## Mg4PdGa3 (Pmm2, orthorhombic)
DFT (r2SCAN) results
perceptual lightness L*: 88
color coordinate a*: 2
CIELAB yellow-blue coordinate b*: 2
C*ab: 3

## TlBiGeS3 (P21/m, monoclinic)
hybrid DFT (HSE06) results
theoretical Eg^dir: 1.52 eV
theoretical SOC-corrected band gap: 0.76 eV
theoretical minimum direct band gap with spin-orbit coupling: 1.17 eV